First-principles data

DFT-LDA gives the tin phosphide SnP [P6$_3$/mmc, #194] (initially NiAs-type) (remark: doubtful: it includes the strain energy of another functional's geometry) a relative energy E$_{rel}$ (reference: I4mm structure) of 80.58 meV per atom. DFT (PBE) gives the lead zirconium titanium oxide Pb$_2$ZrTiO$_6$ [R3m, #160] (remark: doubtful: it includes the strain energy of another functional's geometry) a relative energy E$_{rel}$ (reference: I4mm structure) of -0.49 meV per atom. DFT (PBE) predicts that CaPbTi2O6 [P4mm] has a relative energy E$_{rel}$ (reference: I4mm structure) of -2.27 meV per atom.